First-principles data

SevenNet-l3i5 (machine-learned potential) gives a neutral vanadium antisite on the tantalum site (site 1 of 3) in SnV4Ta3 [P4/mmm, no. 123] (32-atom cell, from the pure elements) a defect formation energy of -0.20 eV.

optPBE-vdW gives a neutral zirconium antisite on the platinum site (next to 4 Al and 8 Pt) in AlPt6Zr [P4/mmm, no. 123] (32-atom cell, from the pure elements) (remark: doubtful: it includes the strain energy of another functional's geometry) a defect formation energy of -1.04 eV.

HSE06 gives a neutral vacancy on the oxygen sublattice in Cu2Sr5O8 [I4/mmm, no. 139] (45-atom cell, from the pure elements) (remark: doubtful: it includes the strain energy of another functional's geometry) a defect formation energy of 1.74 eV.

HSE06 gives a neutral H interstitial in Zr7TiN8 [P4/mmm] (32-atom cell, from the pure elements) (remark: doubtful: it includes the strain energy of another functional's geometry) a defect formation energy of 1.40 eV.

LDA gives a neutral vacancy on the selenium sublattice (site 1 of 2) in Mo2S3Se [R3m, no. 160] (36-atom cell, from the pure elements) (remark: doubtful: it includes the strain energy of another functional's geometry) a defect formation energy of 2.85 eV.

GGA-PBEsol gives a neutral strontium antisite on the platinum site (12-fold site) in Pt3SrP [Pm, no. 6] (30-atom cell, from the pure elements) a defect formation energy of 0.80 eV.

PET-OMat-S (machine-learned potential) predicts that a neutral aluminum antisite on the cobalt site (site 3 of 3) in AlCo6Ge [P4/mmm, no. 123] (32-atom cell, from the pure elements) has a defect formation energy of 0.32 eV.

MS1 gives a neutral vacancy on the silicon sublattice (next to 1 Ge, 4 Si, 3 Ta and 2 Ti) in Ta2Ti2Ge3Si5 [C2, no. 5] (24-atom cell, from the pure elements) (remark: doubtful: it includes the strain energy of another functional's geometry) a defect formation energy of 1.84 eV.

rVV10 gives a neutral vacancy on the rhodium sublattice in In3AuRh2Y3 [P31m, no. 157] (27-atom cell, from the pure elements) (remark: doubtful: it includes the strain energy of another functional's geometry) a defect formation energy of 1.72 eV.

SevenNet-l3i5 (machine-learned potential) gives a neutral phosphorus antisite on the nitrogen site (site 3 of 3) in Al3InN3P [Pm, no. 6] (32-atom cell, from the pure elements) a defect formation energy of 1.87 eV.

rev-vdW-DF2 predicts that a neutral Au vacancy (site 1 of 4) in Au7Sb3 [P-1] (30-atom cell, Au-rich) (remark: doubtful: it includes the strain energy of another functional's geometry) has a defect formation energy of -0.25 eV.

r²SCAN gives a neutral Ta-on-Ru antisite in Ta2Ru [Cmcm] (36-atom cell, Ru-rich) a defect formation energy of 0.56 eV.

HSE06 gives a neutral vacancy on the titanium sublattice (3-fold site) in ZnTi4N2 [Cmcm, no. 63] (42-atom cell, from the pure elements) (remark: doubtful: it includes the strain energy of another functional's geometry) a defect formation energy of 3.18 eV.

GGA-PBEsol predicts that a neutral vacancy on the oxygen sublattice (site 2 of 4) in Ge3PO4F3 [P1, no. 1] (33-atom cell, from the pure elements) has a defect formation energy of 4.00 eV.

r2SCAN+rVV10 gives a neutral vacancy on the germanium sublattice (site 9 of 11) in SnGe15 [Amm2, no. 38] (32-atom cell, Sn-rich) (remark: doubtful: it includes the strain energy of another functional's geometry) a defect formation energy of 2.78 eV.

r2SCAN+SOC gives a neutral Ti-on-Al antisite in Ti5AlSb2 [C2/c] (32-atom cell, from the pure elements) (remark: doubtful: it includes the strain energy of another functional's geometry) a defect formation energy of 2.02 eV.

vdW-DF2 predicts that a neutral Rh vacancy (site 2 of 4) in Ca2ScRh7P3 [I-4m2] (26-atom cell, from the pure elements) (remark: doubtful: it includes the strain energy of another functional's geometry) has a defect formation energy of 0.80 eV.

r²SCAN predicts that a neutral Ar interstitial in antiperovskite Rb3AuO [Pm-3m] (40-atom cell, from the pure elements) has a defect formation energy of 0.73 eV.

GGA-PBEsol gives a neutral sodium antisite on the thallium site (next to 5 K, 1 Na and 6 Tl) in Tl13Na3K8 [R-3m, no. 166] (24-atom cell, from the pure elements) a defect formation energy of 0.52 eV.

PET-OMat-S (machine-learned potential) gives a neutral Sr interstitial in SrPtAl2Si [I4mm] (25-atom cell, from the pure elements) a defect formation energy of 4.84 eV.

HSE06 gives a neutral vacancy on the nitrogen sublattice in Mo2ZrN3 [P63/mcm, no. 193] (36-atom cell, from the pure elements) (remark: doubtful: it includes the strain energy of another functional's geometry) a defect formation energy of 2.56 eV.

r²SCAN gives a neutral vacancy on the ruthenium sublattice in In2Ru [P4/mmm, no. 123] (24-atom cell, In-rich) a defect formation energy of 0.00 eV.

GGA-PBEsol predicts that a neutral P vacancy in LiBaP [P-6m2] (54-atom cell, from the pure elements) has a defect formation energy of 3.37 eV.

r²SCAN gives neutral lithium at an interstitial site in GaScY6N8 [R-3m, no. 166] (48-atom cell, from the pure elements) a defect formation energy of 1.51 eV.

HSE06+D3(BJ) gives a neutral vacancy on the selenium sublattice (next to 1 Hf and 2 Ta) in TaHf3S2Se6 [P2/m, no. 10] (36-atom cell, from the pure elements) (remark: doubtful: it includes the strain energy of another functional's geometry) a defect formation energy of 2.85 eV.

r²SCAN predicts that a neutral vacancy on the germanium sublattice (site 12 of 13) in SnGe13 [R3m, no. 160] (42-atom cell, Sn-rich) (remark: doubtful) has a defect formation energy of 2.61 eV.

r2SCAN-L predicts that a neutral vacancy on the yttrium sublattice (site 1 of 2) in InSc3Y2N6 [Pmm2, no. 25] (24-atom cell, from the pure elements) (remark: doubtful: it includes the strain energy of another functional's geometry) has a defect formation energy of 9.09 eV.

r²SCAN predicts that a neutral Nb interstitial in Fr2NbF6 [P-3m1] (27-atom cell, from the pure elements) (remark: doubtful: it includes the strain energy of another functional's geometry) has a defect formation energy of 4.92 eV.

SCAN+rVV10 gives a neutral selenium antisite on the tantalum site in a sheet of tantalum(IV) selenide (TaSe2) (36-atom cell, Se-rich) (remark: doubtful: it includes the strain energy of another functional's geometry) a defect formation energy of 0.49 eV.

GGA-PBEsol predicts that a neutral vacancy on the indium sublattice (9-fold site) in Sn4Ga2In5 [C2/m, no. 12] (33-atom cell, from the pure elements) (remark: doubtful) has a defect formation energy of 0.30 eV.

r²SCAN gives a neutral P vacancy in CaPt3P [Pm] (30-atom cell, from the pure elements) a defect formation energy of 2.29 eV.

r²SCAN predicts that a neutral vacancy on the zirconium sublattice (next to 7 Cu) in Cu3CoZr4 [Pmm2, no. 25] (32-atom cell, from the pure elements) has a defect formation energy of 2.79 eV.